According to GGA-PBEsol, a (001)-oriented surface of orthorhombic AcBr₂I (Cmcm, orthorhombic) (9.5 Å thick layer) has an IP of 6.6 eV. At the HSE level, a (001)-oriented surface of monoclinic K₂RuBr₆ (potassium ruthenium bromide) (C2/m, monoclinic) (11.8 Å thick layer) shows an IP of 6.7 eV. According to r2SCAN+D3(BJ)-ATM, an atomically thin sheet of monoclinic ordered In₀.₆₂₅Ga₀.₃₇₅Te₀.₅Se₀.₅ (Cm, monoclinic) (1 layer thick) (remark: doubtful) has an IP of 5.4 eV. At the GGA-PBEsol level, a (112̄0)-oriented surface of rhombohedral CdIn₄Sb₄S (R3m, rhombohedral) (4.5 Å thick layer) shows an IP of 4.9 eV. At the vdW-DF level, the (001) surface of Lu2TiO5 (Cmcm) (10.3 Å film) shows an IP of 4.5 eV. At the r2SCAN+SOC level, a (001)-oriented surface of tetragonal Ag₄TeO₅ (I4/m, tetragonal) (7.8 Å thick layer) shows an IP of 5.8 eV. According to HISS, the (100) surface of Ga3Al2P3Sb2 (Imm2) (4.0 Å film) has an IP of 6.1 eV. According to GGA-PBEsol, a (010)-oriented surface of monoclinic ordered Mg₀.₅Cd₀.₂₅Zn₀.₂₅O (Cm, monoclinic) (8.3 Å thick layer) has an IP of 5.7 eV.